gaseous SiHEt3, name: triethylsilane; binary-encounter-Bethe (BEB) theory on Hartree-Fock orbitals with an ωB97M-V threshold (remark: not checked against measurements); k$_{iz}$ (Maxwellian, T$_{e}$ = 2 eV) 4e-16 m³/s; k$_{iz}$ (Maxwellian, T$_{e}$ = 3 eV) 3.5e-15 m³/s; k$_{iz}$ (Maxwellian, T$_{e}$ = 5 eV) 2.5e-14 m³/s; k$_{iz}$ (Maxwellian, T$_{e}$ = 10 eV) 1.4e-13 m³/s
gaseous Mo(NtBu)(NMe2), name: (tert-butylimido)(dimethylamido)molybdenum; binary-encounter-Bethe (BEB) theory on Hartree-Fock orbitals with an ωB97M-V threshold (remark: not checked against measurements; Hartree-Fock's electronic state may differ from DFT's); k$_{iz}$ (Maxwellian, T$_{e}$ = 2 eV) 1e-15 m³/s; k$_{iz}$ (Maxwellian, T$_{e}$ = 3 eV) 6.3e-15 m³/s; k$_{iz}$ (Maxwellian, T$_{e}$ = 5 eV) 3.6e-14 m³/s; k$_{iz}$ (Maxwellian, T$_{e}$ = 10 eV) 1.8e-13 m³/s
gaseous SiBr3I, name: tribromoiodosilane; binary-encounter-Bethe (BEB) theory on Hartree-Fock orbitals with an ωB97M-V threshold (remark: not checked against measurements); k$_{iz}$ (Maxwellian, T$_{e}$ = 2 eV) 6.1e-16 m³/s; k$_{iz}$ (Maxwellian, T$_{e}$ = 3 eV) 5e-15 m³/s; k$_{iz}$ (Maxwellian, T$_{e}$ = 5 eV) 3.2e-14 m³/s; k$_{iz}$ (Maxwellian, T$_{e}$ = 10 eV) 1.5e-13 m³/s
gaseous SiMe2(iBu), name: isobutyldimethylsilicon; binary-encounter-Bethe (BEB) theory on Hartree-Fock orbitals with an ωB97M-V threshold (remark: not checked against measurements); k$_{iz}$ (Maxwellian, T$_{e}$ = 2 eV) 8.7e-16 m³/s; k$_{iz}$ (Maxwellian, T$_{e}$ = 3 eV) 5e-15 m³/s; k$_{iz}$ (Maxwellian, T$_{e}$ = 5 eV) 2.8e-14 m³/s; k$_{iz}$ (Maxwellian, T$_{e}$ = 10 eV) 1.4e-13 m³/s
gaseous Co2(CO)8, name: dicobalt octacarbonyl; binary-encounter-Bethe (BEB) theory on Hartree-Fock orbitals with an ωB97M-V threshold (remark: not checked against measurements; its ionization threshold is unsure; Hartree-Fock's electronic state may differ from DFT's); k$_{iz}$ (Maxwellian, T$_{e}$ = 2 eV) 4.8e-16 m³/s; k$_{iz}$ (Maxwellian, T$_{e}$ = 3 eV) 3e-15 m³/s; k$_{iz}$ (Maxwellian, T$_{e}$ = 5 eV) 1.9e-14 m³/s; k$_{iz}$ (Maxwellian, T$_{e}$ = 10 eV) 1.2e-13 m³/s
gaseous FeO(OH), name: hydroxooxoiron; binary-encounter-Bethe (BEB) theory on Hartree-Fock orbitals with an ωB97M-V threshold (remark: not checked against measurements; its ionization threshold is unsure; Hartree-Fock's electronic state may differ from DFT's; a ground state's spin is unsure); k$_{iz}$ (Maxwellian, T$_{e}$ = 2 eV) 6.6e-17 m³/s; k$_{iz}$ (Maxwellian, T$_{e}$ = 3 eV) 6.9e-16 m³/s; k$_{iz}$ (Maxwellian, T$_{e}$ = 5 eV) 5.5e-15 m³/s; k$_{iz}$ (Maxwellian, T$_{e}$ = 10 eV) 3.3e-14 m³/s
gaseous HfCp2H2, name: bis(cyclopentadienyl)dihydridohafnium; binary-encounter-Bethe (BEB) theory on Hartree-Fock orbitals with an ωB97M-V threshold (remark: not checked against measurements; Hartree-Fock's electronic state may differ from DFT's); k$_{iz}$ (Maxwellian, T$_{e}$ = 2 eV) 1.1e-15 m³/s; k$_{iz}$ (Maxwellian, T$_{e}$ = 3 eV) 7.4e-15 m³/s; k$_{iz}$ (Maxwellian, T$_{e}$ = 5 eV) 4.2e-14 m³/s; k$_{iz}$ (Maxwellian, T$_{e}$ = 10 eV) 2e-13 m³/s
gaseous SiH2(nPr), name: dihydrido(propyl)silicon; binary-encounter-Bethe (BEB) theory on Hartree-Fock orbitals with an ωB97M-V threshold (remark: not checked against measurements); k$_{iz}$ (Maxwellian, T$_{e}$ = 2 eV) 4.8e-16 m³/s; k$_{iz}$ (Maxwellian, T$_{e}$ = 3 eV) 3.1e-15 m³/s; k$_{iz}$ (Maxwellian, T$_{e}$ = 5 eV) 1.8e-14 m³/s; k$_{iz}$ (Maxwellian, T$_{e}$ = 10 eV) 8.9e-14 m³/s
gaseous TaF5(NHMe2), name: (dimethylamine)pentafluorotantalum; binary-encounter-Bethe (BEB) theory on Hartree-Fock orbitals with an ωB97M-V threshold (remark: not checked against measurements; Hartree-Fock's electronic state may differ from DFT's); k$_{iz}$ (Maxwellian, T$_{e}$ = 2 eV) 4.9e-17 m³/s; k$_{iz}$ (Maxwellian, T$_{e}$ = 3 eV) 7e-16 m³/s; k$_{iz}$ (Maxwellian, T$_{e}$ = 5 eV) 7.6e-15 m³/s; k$_{iz}$ (Maxwellian, T$_{e}$ = 10 eV) 6.1e-14 m³/s
gaseous GeH2Me, name: dihydrido(methyl)germanium; binary-encounter-Bethe (BEB) theory on Hartree-Fock orbitals with an ωB97M-V threshold (remark: not checked against measurements); k$_{iz}$ (Maxwellian, T$_{e}$ = 2 eV) 4.1e-16 m³/s; k$_{iz}$ (Maxwellian, T$_{e}$ = 3 eV) 2.5e-15 m³/s; k$_{iz}$ (Maxwellian, T$_{e}$ = 5 eV) 1.3e-14 m³/s; k$_{iz}$ (Maxwellian, T$_{e}$ = 10 eV) 6.1e-14 m³/s
gaseous HfCl2(NMe2)2, name: dichlorobis(dimethylamido)hafnium; binary-encounter-Bethe (BEB) theory on Hartree-Fock orbitals with an ωB97M-V threshold (remark: not checked against measurements; Hartree-Fock's electronic state may differ from DFT's); k$_{iz}$ (Maxwellian, T$_{e}$ = 2 eV) 5.7e-16 m³/s; k$_{iz}$ (Maxwellian, T$_{e}$ = 3 eV) 4.6e-15 m³/s; k$_{iz}$ (Maxwellian, T$_{e}$ = 5 eV) 3.1e-14 m³/s; k$_{iz}$ (Maxwellian, T$_{e}$ = 10 eV) 1.6e-13 m³/s
gaseous SiF(OH)2, name: fluorodihydroxosilicon; binary-encounter-Bethe (BEB) theory on Hartree-Fock orbitals with an ωB97M-V threshold (remark: not checked against measurements); k$_{iz}$ (Maxwellian, T$_{e}$ = 2 eV) 1.4e-16 m³/s; k$_{iz}$ (Maxwellian, T$_{e}$ = 3 eV) 9.7e-16 m³/s; k$_{iz}$ (Maxwellian, T$_{e}$ = 5 eV) 6.2e-15 m³/s; k$_{iz}$ (Maxwellian, T$_{e}$ = 10 eV) 3.6e-14 m³/s
gaseous NiOF, name: fluorooxonickel; binary-encounter-Bethe (BEB) theory on Hartree-Fock orbitals with an ωB97M-V threshold (remark: not checked against measurements; its ionization threshold is unsure; Hartree-Fock's electronic state may differ from DFT's); k$_{iz}$ (Maxwellian, T$_{e}$ = 2 eV) 2.2e-17 m³/s; k$_{iz}$ (Maxwellian, T$_{e}$ = 3 eV) 2.9e-16 m³/s; k$_{iz}$ (Maxwellian, T$_{e}$ = 5 eV) 2.9e-15 m³/s; k$_{iz}$ (Maxwellian, T$_{e}$ = 10 eV) 2.1e-14 m³/s
gaseous Cu(PF3), name: (trifluorophosphine)copper; binary-encounter-Bethe (BEB) theory on Hartree-Fock orbitals with an ωB97M-V threshold (remark: not checked against measurements; Hartree-Fock's electronic state may differ from DFT's); k$_{iz}$ (Maxwellian, T$_{e}$ = 2 eV) 1.1e-15 m³/s; k$_{iz}$ (Maxwellian, T$_{e}$ = 3 eV) 4.4e-15 m³/s; k$_{iz}$ (Maxwellian, T$_{e}$ = 5 eV) 1.6e-14 m³/s; k$_{iz}$ (Maxwellian, T$_{e}$ = 10 eV) 5.9e-14 m³/s
gaseous P(OEt)2, name: diethoxophosphorus; binary-encounter-Bethe (BEB) theory on Hartree-Fock orbitals with an ωB97M-V threshold (remark: not checked against measurements); k$_{iz}$ (Maxwellian, T$_{e}$ = 2 eV) 5.4e-16 m³/s; k$_{iz}$ (Maxwellian, T$_{e}$ = 3 eV) 3.3e-15 m³/s; k$_{iz}$ (Maxwellian, T$_{e}$ = 5 eV) 2e-14 m³/s; k$_{iz}$ (Maxwellian, T$_{e}$ = 10 eV) 1e-13 m³/s
gaseous GeH(NH2)3, name: triaminogermane; binary-encounter-Bethe (BEB) theory on Hartree-Fock orbitals with an ωB97M-V threshold (remark: not checked against measurements); k$_{iz}$ (Maxwellian, T$_{e}$ = 2 eV) 2.8e-16 m³/s; k$_{iz}$ (Maxwellian, T$_{e}$ = 3 eV) 2.2e-15 m³/s; k$_{iz}$ (Maxwellian, T$_{e}$ = 5 eV) 1.4e-14 m³/s; k$_{iz}$ (Maxwellian, T$_{e}$ = 10 eV) 7.5e-14 m³/s
gaseous SiMe3(NEtMe), name: (ethylmethylamino)trimethylsilane; binary-encounter-Bethe (BEB) theory on Hartree-Fock orbitals with an ωB97M-V threshold (remark: not checked against measurements); k$_{iz}$ (Maxwellian, T$_{e}$ = 2 eV) 5.8e-16 m³/s; k$_{iz}$ (Maxwellian, T$_{e}$ = 3 eV) 4.2e-15 m³/s; k$_{iz}$ (Maxwellian, T$_{e}$ = 5 eV) 2.7e-14 m³/s; k$_{iz}$ (Maxwellian, T$_{e}$ = 10 eV) 1.5e-13 m³/s
gaseous In(vinyl)3, name: trivinylindium; binary-encounter-Bethe (BEB) theory on Hartree-Fock orbitals with an ωB97M-V threshold (remark: not checked against measurements); k$_{iz}$ (Maxwellian, T$_{e}$ = 2 eV) 7.4e-16 m³/s; k$_{iz}$ (Maxwellian, T$_{e}$ = 3 eV) 5.2e-15 m³/s; k$_{iz}$ (Maxwellian, T$_{e}$ = 5 eV) 3e-14 m³/s; k$_{iz}$ (Maxwellian, T$_{e}$ = 10 eV) 1.4e-13 m³/s
gaseous CI2, name: diiodomethylene; binary-encounter-Bethe (BEB) theory on Hartree-Fock orbitals with an ωB97M-V threshold (remark: not checked against measurements); k$_{iz}$ (Maxwellian, T$_{e}$ = 2 eV) 6.7e-16 m³/s; k$_{iz}$ (Maxwellian, T$_{e}$ = 3 eV) 4.6e-15 m³/s; k$_{iz}$ (Maxwellian, T$_{e}$ = 5 eV) 2.5e-14 m³/s; k$_{iz}$ (Maxwellian, T$_{e}$ = 10 eV) 1.1e-13 m³/s
gaseous Ti(CF3)Cl3, name: trichloro(trifluoromethyl)titanium; binary-encounter-Bethe (BEB) theory on Hartree-Fock orbitals with an ωB97M-V threshold (remark: not checked against measurements; Hartree-Fock's electronic state may differ from DFT's); k$_{iz}$ (Maxwellian, T$_{e}$ = 2 eV) 1.3e-16 m³/s; k$_{iz}$ (Maxwellian, T$_{e}$ = 3 eV) 1.5e-15 m³/s; k$_{iz}$ (Maxwellian, T$_{e}$ = 5 eV) 1.3e-14 m³/s; k$_{iz}$ (Maxwellian, T$_{e}$ = 10 eV) 8.4e-14 m³/s
gaseous Al(iBu)3, name: triisobutylaluminium (TIBA); binary-encounter-Bethe (BEB) theory on Hartree-Fock orbitals with an ωB97M-V threshold (remark: not checked against measurements); k$_{iz}$ (Maxwellian, T$_{e}$ = 2 eV) 8.2e-16 m³/s; k$_{iz}$ (Maxwellian, T$_{e}$ = 3 eV) 6.5e-15 m³/s; k$_{iz}$ (Maxwellian, T$_{e}$ = 5 eV) 4.4e-14 m³/s; k$_{iz}$ (Maxwellian, T$_{e}$ = 10 eV) 2.4e-13 m³/s
gaseous ZrCl2I, name: dichloroiodozirconium; binary-encounter-Bethe (BEB) theory on Hartree-Fock orbitals with an ωB97M-V threshold (remark: not checked against measurements; Hartree-Fock's electronic state may differ from DFT's); k$_{iz}$ (Maxwellian, T$_{e}$ = 2 eV) 5.7e-16 m³/s; k$_{iz}$ (Maxwellian, T$_{e}$ = 3 eV) 4.2e-15 m³/s; k$_{iz}$ (Maxwellian, T$_{e}$ = 5 eV) 2.5e-14 m³/s; k$_{iz}$ (Maxwellian, T$_{e}$ = 10 eV) 1.2e-13 m³/s
gaseous IrI, name: iridium monoiodide; binary-encounter-Bethe (BEB) theory on Hartree-Fock orbitals with an ωB97M-V threshold (remark: not checked against measurements; Hartree-Fock's electronic state may differ from DFT's); k$_{iz}$ (Maxwellian, T$_{e}$ = 2 eV) 7.5e-16 m³/s; k$_{iz}$ (Maxwellian, T$_{e}$ = 3 eV) 4.9e-15 m³/s; k$_{iz}$ (Maxwellian, T$_{e}$ = 5 eV) 2.5e-14 m³/s; k$_{iz}$ (Maxwellian, T$_{e}$ = 10 eV) 1.1e-13 m³/s
gaseous Ti(OEt)4, name: tetraethoxotitanium; binary-encounter-Bethe (BEB) theory on Hartree-Fock orbitals with an ωB97M-V threshold (remark: not checked against measurements; Hartree-Fock's electronic state may differ from DFT's); k$_{iz}$ (Maxwellian, T$_{e}$ = 2 eV) 3.5e-16 m³/s; k$_{iz}$ (Maxwellian, T$_{e}$ = 3 eV) 3.5e-15 m³/s; k$_{iz}$ (Maxwellian, T$_{e}$ = 5 eV) 2.8e-14 m³/s; k$_{iz}$ (Maxwellian, T$_{e}$ = 10 eV) 1.7e-13 m³/s
gaseous CrO2Cl, name: chlorodioxochromium; binary-encounter-Bethe (BEB) theory on Hartree-Fock orbitals with an ωB97M-V threshold (remark: not checked against measurements; its ionization threshold is unsure; Hartree-Fock's electronic state may differ from DFT's); k$_{iz}$ (Maxwellian, T$_{e}$ = 2 eV) 8.2e-17 m³/s; k$_{iz}$ (Maxwellian, T$_{e}$ = 3 eV) 9e-16 m³/s; k$_{iz}$ (Maxwellian, T$_{e}$ = 5 eV) 7.4e-15 m³/s; k$_{iz}$ (Maxwellian, T$_{e}$ = 10 eV) 4.5e-14 m³/s
gaseous ZrCl2(NMe2), name: dichloro(dimethylamido)zirconium; binary-encounter-Bethe (BEB) theory on Hartree-Fock orbitals with an ωB97M-V threshold (remark: not checked against measurements; Hartree-Fock's electronic state may differ from DFT's); k$_{iz}$ (Maxwellian, T$_{e}$ = 2 eV) 7.4e-16 m³/s; k$_{iz}$ (Maxwellian, T$_{e}$ = 3 eV) 4.6e-15 m³/s; k$_{iz}$ (Maxwellian, T$_{e}$ = 5 eV) 2.6e-14 m³/s; k$_{iz}$ (Maxwellian, T$_{e}$ = 10 eV) 1.3e-13 m³/s
gaseous VO(OiPr)3, name: triisopropoxooxovanadium; binary-encounter-Bethe (BEB) theory on Hartree-Fock orbitals with an ωB97M-V threshold (remark: not checked against measurements; Hartree-Fock's electronic state may differ from DFT's); k$_{iz}$ (Maxwellian, T$_{e}$ = 2 eV) 3.1e-16 m³/s; k$_{iz}$ (Maxwellian, T$_{e}$ = 3 eV) 3.4e-15 m³/s; k$_{iz}$ (Maxwellian, T$_{e}$ = 5 eV) 2.8e-14 m³/s; k$_{iz}$ (Maxwellian, T$_{e}$ = 10 eV) 1.8e-13 m³/s
gaseous AlCl2(SH), name: dichloro(sulfanyl)aluminium; binary-encounter-Bethe (BEB) theory on Hartree-Fock orbitals with an ωB97M-V threshold (remark: not checked against measurements); k$_{iz}$ (Maxwellian, T$_{e}$ = 2 eV) 2.2e-16 m³/s; k$_{iz}$ (Maxwellian, T$_{e}$ = 3 eV) 2.2e-15 m³/s; k$_{iz}$ (Maxwellian, T$_{e}$ = 5 eV) 1.6e-14 m³/s; k$_{iz}$ (Maxwellian, T$_{e}$ = 10 eV) 8.7e-14 m³/s
gaseous SnMe3(dmae), name: (2-dimethylaminoethoxo)trimethyltin; binary-encounter-Bethe (BEB) theory on Hartree-Fock orbitals with an ωB97M-V threshold (remark: not checked against measurements); k$_{iz}$ (Maxwellian, T$_{e}$ = 2 eV) 6.1e-16 m³/s; k$_{iz}$ (Maxwellian, T$_{e}$ = 3 eV) 4.8e-15 m³/s; k$_{iz}$ (Maxwellian, T$_{e}$ = 5 eV) 3.2e-14 m³/s; k$_{iz}$ (Maxwellian, T$_{e}$ = 10 eV) 1.7e-13 m³/s
gaseous AlMe(OH)2, name: dihydroxo(methyl)aluminium; binary-encounter-Bethe (BEB) theory on Hartree-Fock orbitals with an ωB97M-V threshold (remark: not checked against measurements); k$_{iz}$ (Maxwellian, T$_{e}$ = 2 eV) 1.1e-16 m³/s; k$_{iz}$ (Maxwellian, T$_{e}$ = 3 eV) 1.1e-15 m³/s; k$_{iz}$ (Maxwellian, T$_{e}$ = 5 eV) 9e-15 m³/s; k$_{iz}$ (Maxwellian, T$_{e}$ = 10 eV) 5.4e-14 m³/s
gaseous HfH(NMe2), name: (dimethylamido)hydridohafnium; binary-encounter-Bethe (BEB) theory on Hartree-Fock orbitals with an ωB97M-V threshold (remark: not checked against measurements; Hartree-Fock's electronic state may differ from DFT's; the spin-orbit correction may lower a closed shell slightly too much); k$_{iz}$ (Maxwellian, T$_{e}$ = 2 eV) 2e-15 m³/s; k$_{iz}$ (Maxwellian, T$_{e}$ = 3 eV) 8.6e-15 m³/s; k$_{iz}$ (Maxwellian, T$_{e}$ = 5 eV) 3.4e-14 m³/s; k$_{iz}$ (Maxwellian, T$_{e}$ = 10 eV) 1.3e-13 m³/s
gaseous Mg(vinyl)2, name: divinylmagnesium; binary-encounter-Bethe (BEB) theory on Hartree-Fock orbitals with an ωB97M-V threshold (remark: not checked against measurements); k$_{iz}$ (Maxwellian, T$_{e}$ = 2 eV) 7.6e-16 m³/s; k$_{iz}$ (Maxwellian, T$_{e}$ = 3 eV) 4.9e-15 m³/s; k$_{iz}$ (Maxwellian, T$_{e}$ = 5 eV) 2.6e-14 m³/s; k$_{iz}$ (Maxwellian, T$_{e}$ = 10 eV) 1.1e-13 m³/s